Computed values

Calculations on WVS3Se (P3m1) (constrained to the TaWS3Se lattice) with rVV10 yield a density of states within about 0.2 eV of the Fermi level of 0.252 states/eV per atom, a spin polarisation near the Fermi level of -67.73 % and a largest spin moment on one atom of 0.841 μB.

Calculations on W4Nb2TaMo (C2/m) with r2SCAN+SOC yield a density of states within about 0.2 eV of the Fermi level of 0.466 states/eV per atom.

With DFT (LDA), we obtain for HfSeTe (P3m1) a density of states within about 0.2 eV of the Fermi level of 0.266 states/eV per atom.

Calculations on CuIr2Ba (R3m) with vdW-DF-C09 yield a density of states within about 0.2 eV of the Fermi level of 1.068 states/eV per atom and a mean Fermi velocity of 2.432 10⁵ m/s.

With hybrid DFT (HSE06), we obtain for A15 AlMo3 (Pm-3n) a density of states within about 0.2 eV of the Fermi level of 0.374 states/eV per atom.

Calculations on BaTaO3 (Pm-3m) (on the lattice of BaScO3) with LDA (VWN) yield a density of states within about 0.2 eV of the Fermi level of 0.256 states/eV per atom.

With WC, we obtain for AlAu2Y (Fm-3m) a density of states within about 0.2 eV of the Fermi level of 0.430 states/eV per atom.

With hybrid DFT (HSE06), we obtain for Ag4Ta3Sc (I4mm) a density of states within about 0.2 eV of the Fermi level of 0.393 states/eV per atom, a shear modulus (Hill average) of 47.27 GPa, a Young's modulus (Hill average) of 126.8 GPa, an elastic constant C11 of 262.2 GPa, an elastic constant C12 of 39.05 GPa and an elastic constant C13 of 105.7 GPa.

Calculations on Sn2Cu2Ni (P-6m2) (sheared by +2.4% between the [1-100] and [0001] axes) with DFT (PBEsol) yield a density of states within about 0.2 eV of the Fermi level of 0.265 states/eV per atom, an energy relative to the unstrained cell of 1.364 meV/atom and a shear stress of 1.105 GPa.

Calculations on RuV5Si2 (P-4m2) with DFT (r2SCAN) yield a density of states within about 0.2 eV of the Fermi level of 0.479 states/eV per atom.

Calculations on Ti2Se (P63/mmc) ((0001) in-plane biaxial strain of -2.4%) with OFR2 yield a density of states within about 0.2 eV of the Fermi level of 0.545 states/eV per atom, an energy relative to the unstrained cell of 14.10 meV/atom and a mean in-plane stress, positive in tension of -5.392 GPa.

Calculations on GePdNi2Si2 (P4mm) (on the lattice of PtPdNi2Si2) with WC yield a density of states within about 0.2 eV of the Fermi level of 0.433 states/eV per atom.

Calculations on AlGa7 (P-6m2) with hybrid DFT (HSE06) yield a density of states within about 0.2 eV of the Fermi level of 0.377 states/eV per atom.

Calculations on Au4Si (I-42m) (-4.5% uniaxial strain along [110], other dimensions held) with DFT (PBEsol) yield a density of states within about 0.2 eV of the Fermi level of 0.129 states/eV per atom, an energy relative to the unstrained cell of 18.88 meV/atom and a uniaxial stress, positive in tension of -8.371 GPa.

With SOGGA, we obtain for AlMo4MgC2 (P-6m2) a density of states within about 0.2 eV of the Fermi level of 0.549 states/eV per atom.

With DFT (PBEsol), we obtain for InTa3 (P4/mmm) a density of states within about 0.2 eV of the Fermi level of 0.556 states/eV per atom, a mean Fermi velocity of 3.684 10⁵ m/s, a shear modulus (Hill average) of 80.20 GPa, a Young's modulus (Hill average) of 207.8 GPa, an elastic constant C11 of 255.2 GPa and an elastic constant C12 of 151.8 GPa.

With DFT (r2SCAN), we obtain for AlMo (P4/nmm) a density of states within about 0.2 eV of the Fermi level of 0.447 states/eV per atom, a mean Fermi velocity of 4.925 10⁵ m/s, a Drude plasma energy (mean over directions) of 4.607 eV, a Drude plasma energy (in the basal plane) of 5.082 eV, a Drude plasma energy (along c) of 3.468 eV and a resistivity times mean free path, ρλ (mean over directions) of 12.99 10⁻¹⁶ Ω m².

Calculations on Y3N (R-3c) with DFT (PBEsol) yield a density of states within about 0.2 eV of the Fermi level of 1.148 states/eV per atom.

Calculations on AlFeCr2 (Pmmm) ((001) in-plane biaxial strain of +1.2%) with DFT (r2SCAN) yield a density of states within about 0.2 eV of the Fermi level of 0.632 states/eV per atom, a mean Fermi velocity of 2.475 10⁵ m/s, a spin polarisation near the Fermi level of -63.93 %, a largest spin moment on one atom of 2.673 μB, an energy relative to the unstrained cell of 18.18 meV/atom and a mean in-plane stress, positive in tension of -0.290 GPa.

Calculations on CaZnAl4 (F-43m) (on the lattice of CaMgAl4) with DFT (LDA) yield a density of states within about 0.2 eV of the Fermi level of 0.473 states/eV per atom.

With DFT (LDA), we obtain for Mo5Ta (Cmmm) a density of states within about 0.2 eV of the Fermi level of 0.522 states/eV per atom.

With hybrid DFT (HSE06), we obtain for PtCoCa2N (P4/mmm) a density of states within about 0.2 eV of the Fermi level of 0.248 states/eV per atom, a shear modulus (Hill average) of 48.12 GPa, a Young's modulus (Hill average) of 123.2 GPa, an elastic constant C11 of 143.6 GPa, an elastic constant C12 of 35.25 GPa and an elastic constant C13 of 52.91 GPa.

Calculations on FeV3Nb2 (R-3m) ((0001) in-plane biaxial strain of +1.5%) with hybrid DFT (HSE06) (remark: doubtful: the k-mesh, or the interpolation on it, may be too coarse) yield a density of states within about 0.2 eV of the Fermi level of 0.445 states/eV per atom.

With v2-sregTM, we obtain for InAg2 (Cmcm) (+1.5% (001) biaxial strain, out-of-plane dimension fixed) a density of states within about 0.2 eV of the Fermi level of 0.278 states/eV per atom.